Calculated properties

With DD-PBE0 on HSE06 geometries, we obtain for a vacant Si site neighboring antisite C on the Si sublattice in 4H-silicon carbide (P6₃mc) (4H polytype, charge -3, spin 1/2, on the hexagonal site of Si and the quasi-cubic site of Si, about Cs symmetry, nucleus: C with 1 C at 1.57 Å and 2 Si at 1.88 Å, with the most spin) an A_iso(¹³C) of 112 MHz, an anisotropic ¹³C HFC A_aniso (A∥ = A_iso + 2A_aniso) of 64.9 MHz and a site spin magnetisation (Voronoi-cell integration) of 0.713 electrons.